Crystal  Symmetry  Functional  Result
KVBrCl4  C2/m  r2SCAN+U+rVV10  electron mass 10° off the ab-plane normal 5.3 m0; electron effective mass along [010] 8.2 m0; m_e* at 10° from a 9.4 m0
Na3USe4  Cmmm  r2SCAN+rVV10  effective mass of electrons along the crystallographic c axis 3.2 m0; conduction-band effective mass along a 18 m0; electron effective mass along [010] 21 m0
LaBrCl2  P21/m  r2SCAN+rVV10  effective electron mass at 2° to the [101] direction 31 m0; conduction-band effective mass along the [10−1] axis 43 m0; electron effective mass along [010] 47 m0
Cs2LiAgF4  I-4  r2SCAN  ab-plane effective electron mass 0.64 m0; effective mass of electrons along the crystallographic c axis 0.56 m0
C7H3Br2NO  P-1  r2SCAN+rVV10  effective electron mass at 18° to the [1−10] direction 4.1 m0; effective electron mass at 12° to the [11−1] direction 6.3 m0; effective electron mass at 18° to the [101] direction 19 m0
CaNi2O4  C2/c  r2SCAN+U  m_e* at 6° from a 2.4 m0; electron effective mass along [010] 2.6 m0; electron mass 6° off the ab-plane normal 9.6 m0
Rb2Sr2IrO6  C2/m  r2SCAN  conduction-band effective mass along a 2.2 m0
LiLa2OsO6  P21/c  r2SCAN  effective electron mass at 23° to the [101] direction 2.0 m0; electron effective mass along [010] 3.9 m0; effective electron mass at 12° to the [10−1] direction 4.8 m0